First-principles data

## YPt2Pd in Cmmm
HSEsol results
mean density of states in a window of roughly ±0.4 eV centred on E_F: 0.455 states/eV per atom

## In2Al3As2Sb3 in R3m, rhombohedral
r2SCAN results
lowest zone-center optical phonon frequency (negative if imaginary): 32.67 cm-1

## GeSi9 in Imm2, orthorhombic
HSE06 results
calculated min. direct gap: 1.391 eV

## Ni2GaAl in Fm-3m, cubic
SCAN results
mean density of states in a window of roughly ±0.2 eV centred on E_F: 0.408 states/eV per atom
average Fermi velocity: 7.341 10⁵ m/s

## Cd5Se3Te2 in Imm2, orthorhombic, (010)-plane biaxial strain: -0.8%
bond-order (force field) results
elastic strain energy: 0.847 meV atom⁻¹
mean biaxial stress (tension positive): -0.563 GPa

## B1 gallium nitride, (110)-plane biaxial strain: +1.5%
r2SCAN+D4 results
elastic strain energy: 7.286 meV atom⁻¹
mean biaxial stress (tension positive): 8.123 GPa

## Sc3RhGa2 in P4/mmm, tetragonal
rVV10 results
calculated E_g: 0.00 eV

## BiSb3Se4Te2 in Pm, monoclinic
PET-OMat-S+D3(BJ) (machine-learned potential) results
arithmetic mean of the Voigt and Reuss shear moduli: 19.21 GPa
Young's modulus (Voigt–Reuss–Hill average): 48.89 GPa
Poisson's ratio (Hill): 0.272

## tetragonal calcium tungstate
PBEsol results
enthalpy of formation: -2.70 eV/atom
experiment: formation enthalpy -381.5 kcal/mol (298 K, hydrogen reduction equilibrium)

## Na3Ag2AuF6 in C2/m, monoclinic, (001)-plane biaxial strain: -0.8%
r2SCAN results
elastic strain energy: 0.334 meV atom⁻¹
mean biaxial stress (tension positive): -0.464 GPa

## A15 V3Au
r2SCAN results
remark: without LO-TO splitting
highest phonon wavenumber at q = 0 (without LO–TO splitting): 240 cm-1

## SrCd2F6 in P-31m
GLLB-SC results
remark: doubtful
harmonic mean of the directional hole effective masses: 4.869 m_0

## Mg3Zn3S5Se in P3m1
PBEsol results
elastic-constant Debye temperature T_D: 316.8 K

## Sr4PN3 in Cm, monoclinic
PBEsol results
remark: doubtful: the cell and its end members may not have kept one structure
energy of mixing ΔE_mix (reference states: SrN and SrP, both in space group C2/m): 21.76 meV atom⁻¹

## MgAg2SnSe4 in P-42m, tetragonal, +3% strain along [001], no Poisson relaxation
PET-MAD-S 1.6 (machine-learned potential) results
remark: without LO-TO splitting
highest phonon wavenumber at q = 0 (without LO–TO splitting): 286 cm-1

## ScGaIn2S6 in Pm
PBEsol results
volume: 23.9 A^3/atom